Formula & Symmetry & Case & Theory & Remark & Result \\
\hline
substrate-free cubic CeO$_{2}$ film (Fm-3m fluorite phase, (110) orientation, 8 cation layers) & - & 1 NH$_{3}$ adsorbed on each surface per 42 Å² cell & PBEsol on r2SCAN+rVV10 geometries & not checked against measurements & surface energy (mean of both faces, relative to the crystal and free NH3 at 0 K) 0.88 J/m2; energy relative to the bulk cubic (fluorite, Fm-3m) phase and free NH3 at 0 K 285.1 meV per cation; energy change from the bare film (per NH3 taken up, negative if favorable) -0.720 eV \\
low-density a-InGaZnO$_{4}$ model with ρ = 5.53 g·cm⁻³ & - & Ga atom (bonded to 4 O at 1.83 to 1.90 Å) (the 2nd highest in coupling of 4 such), quenched sample no. 2, free of defects & HSE06 on r2SCAN geometries & such values missed their lab check; a learned potential made the glass & quadrupole coupling C_Q of ⁷¹Ga 20.6 MHz \\
isolated neutral Ti–Bi atom pair & - & spin treatment: unrestricted, state: lowest found & scalar-relativistic PBE0 & unlike r2SCAN's & net number of unpaired spins (2 Å apart) 1 \\
In-Ga-Zn oxide (amorphous, 2:3:1 metal atomic ratio) & - & O atom (bonded to 4 In; 2.88 Å from the defect) at an O vacancy holding one H (charge +1; as H on metal; the missing O was bonded to 2 In, 1 Ga and 1 Zn; nearest metals Ga at 1.8 Å, In at 2.1 Å, Zn at 2.5 Å, In at 2.5 Å and In at 3.6 Å) & HSE06 on r2SCAN geometries & such values missed their lab check; a learned potential made the glass & quadrupole coupling C_Q of ¹⁷O -2.46 MHz \\
gas-phase dissociative electron attachment e⁻ + SiH2(NEt2)2 → SiH2(NEt2) + NEt2⁻ & - & - & PBE0-D3(BJ)//ωB97X-D3(BJ) & not checked against measurements & thermochemical threshold energy at 0 K 3.14 eV \\
gas-phase EI fragmentation HfS$_{2}$ + e⁻ → [HfS]⁺ + S + 2e⁻ & - & - & r2SCAN-D4//ωB97X-D3(BJ) & not checked against measurements & thermochemical threshold energy at 0 K 12.43 eV \\
Al$_{2}$Sc & No. 227 & Al-site vacancy & r2SCAN + dilute-defect thermodynamics with r2SCAN vibrations & this method missed its lab check on diffusion in compounds & log10 of the equilibrium concentration per lattice site at 400 °C (stoichiometric crystal) -11.2; log10 of the equilibrium concentration per lattice site at 400 °C (0.2 at.% excess Al) -13.9; log10 of the equilibrium concentration per lattice site at 400 °C (0.2 at.% excess Sc) -8.5 \\
IrCl* on Al/Ir-terminated IrAl(110) & - & - & rev-vdW-DF2 & this method missed its lab check & formation energy (against Ir(s), HCl(g) and H2(g)) 0.13 eV \\
gas-phase reaction Ru(C2H5)Cp(CO) + Si(NH2)4 → RuH(NHSi(NH2)3)(C2H5)Cp(CO) & - & second reactant: a molecular model of an amino group; surface modeled: silicon nitride & ωB97X-D3(BJ) & a species has a lower, rearranged form & reaction entropy at 298 K and 1 bar -176.3 J/(mol K); zero-point contribution to the reaction enthalpy 2.2 kJ/mol \\
Ru(0001)-(2×2) with 0.25 ML of O in hcp sites & - & C atom (bonded to O and Ru, and to 3 Ru of the surface; one of 2 alike) of intact adsorbed RuCpEt(CO)2, adsorbed at a surface density of 0.99 × 10¹⁴ per cm² & r2SCAN on r2SCAN+rVV10 geometries & at best metastable, as a reacted form is lower & Bader charge of C (ground state) 0.52 e; Bader charge of C (with the core hole, counting its charge) -0.18 e; adsorbate's gain of Bader electrons with the core hole (which overstates the charge transfer) 1.08 \\
a-In-Zn-O (cation ratio In:Zn = 1:1) & - & O atom (bonded to 3 In and 1 Zn; 2.08 Å from the defect) at interstitial H (charge -1; as a hydroxyl; nearest metals Zn at 2.7 Å, In at 2.7 Å, In at 2.8 Å, Zn at 2.8 Å and In at 3.0 Å) & r2SCAN meta-GGA & not checked against measurements; a learned potential made the glass; it may ionize in a larger cell; metals trap two of the electrons, and in HSE06 such forms are almost never as stable as charge +1; includes a lasting rearrangement of the glass; without the cell's charged background, about 0.2 eV higher per unit of positive charge; with the core hole its sign may differ & initial-state O 1s binding-energy shift (relative to its element's mean in the defect-free film) 0.47 eV; initial-state O 1s binding-energy shift (relative to the same atom without the defect) 0.31 eV \\
Rh(cyclo[C(CH2)CHCHCHCH])(chd) adsorbed on Rh(111) & - & chd: 1,3-cyclohexadiene & rev-vdW-DF2 & this method missed its lab check & formation energy (against Rh(s), CH4(g) and H2(g)) 10.01 eV \\
zb-GaN:Ca,Ta with Ca on 33.3% and Ta on 16.7% of cation sites & - & fully relaxed Ga$_{24}$Ca$_{16}$Ta$_{8}$N$_{48}$ supercell, one special quasi-random structure & r2SCAN+rVV10 & - & volume per cation site 27.56 Å³ \\
a-SiO$_{2}$ with an OH site density of 4.1 sites/nm² & - & reaction O-H* + Hf(OtBu)4 → O-Hf(OtBu)3* + tBuOH (Hf(OtBu)4 = tetrakis(tert-butoxo)hafnium) at a full inhibitor layer of (dimethylamino)trimethylsilane (bound by SiMe3(NMe2) + H* → SiC3H9* + C2H7N; 2.8 per nm²), 1.45 nm² supercell, gas pressure 10 Pa & transition-state theory on optB88-vdW//r2SCAN+rVV10 & not checked against measurements; from a constrained structure, not a true saddle; one patch of a glass that a learned potential made; the slab has a lower form; with estimated vibrations & Arrhenius activation energy of the reaction from the adsorbed state (250 °C) 2.23 eV; log10 of the rate constant of the reaction from the adsorbed state in s⁻¹ (250 °C) -12.8; log10 of the reaction probability per collision (250 °C) -23.1 \\
2H-MoSe$_{2}$ & No. 194 & Se-site Si, Δμ$_{i}$ = 0 for all elements, relative to the elemental phases & r2SCAN+rVV10 with HSE06 band edges & not checked against measurements & formation energy with Fermi level in mid gap 2.76 eV; most stable charge with Fermi level in mid gap -1 e \\
NiSi(010) (bare, space group Pnma, shortest axis b) & - & reaction [C5H14NSi]* + HfCl4 → Cl* + [C5H14NSi]HfCl3* at a full inhibitor layer of (dimethylamino)trimethylsilane (bound by SiMe3(NMe2) → SiC5H14N* + ½ H2; 0.9 per nm²), 1.13 nm² supercell, gas pressure 10 Pa & transition-state theory on optB88-vdW//r2SCAN+rVV10 & not checked against measurements; the slab has a lower form; with estimated vibrations & log10 of the rate constant of the reaction from the adsorbed state in s⁻¹ (250 °C) -8.6 \\
Ti lattice-matched in-plane to an Zr(0001) substrate & - & - & r2SCAN+rVV10 & this method missed its lab check on wetting; the slab's magnetism may be an artefact & energy per atom to add monolayer 1 from the unstrained bulk metal (negative if it wets) 0.26 eV; energy per atom to add monolayer 2 from the unstrained bulk metal 0.16 eV; energy per atom to add monolayer 3 from the unstrained bulk metal 0.18 eV; change in surface energy from the first monolayer, against the bulk metal 0.46 J/m²; binding energy per atom of the first monolayer against free atoms (positive if bound) 4.62 eV; energy per atom to bury the first monolayer under the substrate's top layer -0.07 eV \\
HfCp(NMe2)3 adsorbed on Si(100)-(2×1), with one F on each dimer atom & - & coverage 0.85 per nm², reacted: split into HfC9H17N2F (with F from the surface, unbound) and C2H6N (on Si), 1 Hf-N bond opened & RPBE-D3//r2SCAN+rVV10 & not checked against measurements; other products may be lower & reactive adsorption energy from the gas (negative if exothermic) -1.48 eV \\
bond scission in SiBr$_{2}$N(CH$_{3}$)$_{2}$* to give N(CH$_{3}$)$_{2}$* and SiBr$_{2}$* on ZrSi$_{2}$(021) with Si termination (axis convention c < a < b) & - & - & rev-vdW-DF2 & - & N-Si distance in the transition state (breaking bond) 2.73 Å; magnitude of the transition state's imaginary frequency (rigid slab) 147 cm-1; net Bader charge on the adsorbate in the transition state -0.92 e; zero-point correction to the forward barrier -0.04 eV \\
gas-phase dissociation TiCl3(OtBu) → TiCl2(OtBu) + Cl & - & - & PBE0-D3(BJ)//ωB97X-D3(BJ) & not checked against measurements & bond dissociation energy at 0 K 3.99 eV \\
180° domain wall on the (21-30) plane in wurtzite CdSe & - & stepped IDB* (a kink each 2½ cells), propagating through movement of those kinks & r2SCAN meta-GGA & not checked against measurements & wall energy 107.1 mJ/m²; barrier for the whole wall to move one step 59.8 mJ/m²; change in polarization across the wall 96.8 μC/cm² \\
amorphous Si$_{3}$N$_{4}$ film surface with NH$_{2}$ and NH site densities of 4.3 and 4.3 nm⁻², respectively & - & methylsilane adsorbed, simulation cell cross-section 1.16 nm² & r2SCAN+rVV10 & one patch of a glass that a learned potential made; the slab has a lower form & shortest distance from the molecule's Si to the surface's N 3.05 Å; net Bader charge of the adsorbed molecule -0.02 e \\
Ti-doped m-HfO$_{2}$ (P21/c), 6.25 cat% Ti & - & fully relaxed Hf$_{30}$Ti$_{2}$O$_{64}$ supercell, one special quasi-random structure & HSE06 on r2SCAN+rVV10 geometries & not checked against measurements & calculated band gap (counting any defect levels) 4.62 eV \\
surface dissociation step SiClF* + * → SiCl* + F* on Si/Ti-terminated Ti$_{5}$Si$_{3}$(0001) & - & - & rev-vdW-DF2 & this method missed its lab check; the program warned about an electronic state; the barrier may be too low, as DFT didn't follow the whole path & activation barrier from the adsorbed reactant 0.35 eV \\
*CH$_{3}$C(CH$_{2}$)C(CH$_{2}$)CH$_{2}$ → *CH$_{2}$C(CH$_{2}$)C(CH$_{2}$)CH$_{2}$ + *H on RuAl(100) (Al-terminated) & - & - & rev-vdW-DF2 & not checked against measurements & reaction energy (each species adsorbed separately) -0.16 eV \\
gas-phase EI fragmentation RuOBr + e⁻ → [RuO]⁺ + Br + 2e⁻ & - & - & r2SCAN-D4//ωB97X-D3(BJ) & not checked against measurements; a ground state's spin is unsure & thermochemical threshold energy at 0 K 12.36 eV \\
gas-phase ion-pair formation e⁻ + MoCl(PMe3) → Mo(PMe3)⁺ + Cl⁻ + e⁻ & - & - & r2SCAN-D4//ωB97X-D3(BJ) & not checked against measurements & thermochemical threshold energy at 0 K 6.44 eV \\
amorphous In-Zn oxide (In:Zn = 1:3) & - & O atom (bonded to 2 In and 2 Zn; 2.86 Å from the defect) at an O vacancy (charge +2; the missing O was bonded to 2 In and 1 Zn; nearest metals In at 2.3 Å, Zn at 2.3 Å, In at 2.7 Å, Zn at 2.8 Å and Zn at 2.9 Å) & r2SCAN meta-GGA & not checked against measurements; a learned potential made the glass; without the cell's charged background, about 0.2 eV higher per unit of positive charge; with the core hole its sign may differ & initial-state O 1s binding-energy shift (relative to its element's mean in the defect-free film) 0.35 eV; initial-state O 1s binding-energy shift (relative to the same atom without the defect) 0.35 eV \\
reaction Ir(acac)3(g) + SiH2Cl2(g) → IrSi(s) + 3/2 CH3CHCH2(g) + 3 CH2CO(g) + 3/2 C2H4(g) + 3/2 CO2(g) + 2 HCl(g) & - & acac: acetylacetonate & RPBE//rev-vdW-DF2 & this method missed its lab check, putting depositions too far uphill & electronic reaction energy 2.95 eV; reaction free energy with each gas at 1 bar (200 °C) -3.54 eV; reaction free energy with each gas at 1 bar (300 °C) -4.75 eV; reaction free energy with each gas at 1 bar (400 °C) -5.96 eV \\
Rh self-diffusion along the coincidence interface of Rh(111) with Si-terminated 3C-SiC(111) & - & surface cell ratio 4:3, misorientation 30°, ε1 = 0.7% and ε2 = 0.7% in SiC & r2SCAN meta-GGA & this method missed its lab check; an idealized interface; metastable, as the host can rebuild around the defect; may depend on the cell's width & migration barrier of the Rh self-interstitial (along [-101]) 1.60 eV; migration barrier of the Rh self-interstitial (along [1-21]) 1.60 eV \\
(2×2) phase of fcc-site O on Ir(111) at 1/4 ML coverage & - & O atom (bonded to 2 H, and to Ir of the surface) of intact adsorbed H2O, adsorbed at a surface density of 0.98 × 10¹⁴ per cm² & PBEsol ΔSCF on r2SCAN+rVV10 geometries & - & core-level O 1s binding energy (from the Fermi level, calibrated to one measured line) 533.42 eV \\
Zr2Al & I4/mcm & - & HSE06 hybrid DFT & not checked against measurements & product ρλ of resistivity and mean free path (constant mean free path, along a) 17.1 ×10⁻¹⁶ Ω m²; product ρλ of resistivity and mean free path (constant mean free path, along c) 10.2 ×10⁻¹⁶ Ω m²; product ρλ of resistivity and mean free path (constant mean free path, averaged over directions) 14.0 ×10⁻¹⁶ Ω m² \\